Cu2TaNb3O11 (C2/c)
functional: r2SCAN+U
bulk modulus B_0: 178 GPa

V2SiO5 (Fddd), temperature: 600
functional: hybrid DFT (HSE06)
remark: without scattering by spins
κ_L along the highest-κ_L direction (BTE, HSE06, 600 K): 9.67 W m-1 K-1
directionally averaged lattice thermal conductivity κ_L of the isotopically pure crystal at 600 K from the HSE06 phonon BTE: 7.66 W m-1 K-1
BTE-calculated a-axis lattice thermal conductivity κ_L at T = 600 K at the HSE06 level: 9.67 W m-1 K-1
HSE06-BTE κ_l ∥ b at 600 K: 9.09 W m-1 K-1
HSE06 κ_ph(600 K) along the crystallographic c axis from the Peierls–Boltzmann equation: 4.19 W m-1 K-1

indium monosulfide (P6_3/mmc)
functional: hybrid DFT (HSE06)
calculated E_gap: 1.7 eV
experiment: InS (orthorhombic, Pnnm): band gap = 1.9 eV

Ba3Hf2TiS9 (P63/mmc), (10-12) surface
functional: DFT (r2SCAN)
remark: perhaps lowered by a distortion
surface formation energy: 0.6 J m-2

LiNi2Al (I4/mmm)
functional: DFT (r2SCAN)
magnetization M: 0.0 μB per atom

BaW6Br3Cl11 (P2_1)
functional: DFT (r2SCAN)
magnetization M: 0.0 μB per atom

ordered Zr0.75Ti0.25O2 (I-42m)
functional: HSE06, of the electrons alone, at long wavelengths
double refraction: 0.118
refraction index: 2.188

CdTe2 (Cc)
functional: r2SCAN+rVV10
atomic volume: 35 A^3/atom

Sn3WO6 (P2_1/m)
functional: DFT (r2SCAN)
density: 5.98 g/cm3
decomposition energy ΔE_d (compound minus competing phases): 70 meV/atom
crystal binding energy relative to isolated atoms: 5.19 eV/atom

Ru4GaGe3 (Im-3m)
functional: r2SCAN+rVV10, with independent particles
k_film(193 nm): 1.85
film n at 193 nm: 2.72
layer thickness d (OD = 3, λ = 193 nm): 55 nm

TiNb2Cu (P4/nmm), spin-orbit: if heavy
functional: r2SCAN with the coupling to phonons
γ (r2SCAN, with SOC correction if any): 26.75 mJ/(mol K²)

Sr3LaO4 (105) surface (I4/mmm)
functional: DFT (r2SCAN)
work function: 2.8 eV